formula, symmetry, case, functional, remark, result
cobalt germanide Co₅Ge, P3̄m1, -, hybrid DFT (HSE06), -, D(E) averaged from about 0.2 eV below to about 0.2 eV above EF 0.404 states/eV per atom; spin polarisation of the electronic states near the Fermi level -47.52 %; largest on-site spin moment 2.236 Bohr magnetons
C₂H₄N₂NiSe₄, P2₁/c, lattice parameters set to C₂H₄N₂NiS₄ values, N12, doubtful, conduction-band effective mass 3.05 m_0
intermetallic Co₃Ni, Pmmn, -, PBEsol+DMFT, -, largest persistent d-electron local moment in the paramagnet 0.836 Bohr magnetons; maximum equal-time d-shell moment 1.624 Bohr magnetons; quasiparticle mass enhancement 2.260
MoWIr4In2, P4/mmm, -, DFT (LDA), -, D(E) averaged from about 0.2 eV below to about 0.2 eV above EF 0.490 states/eV per atom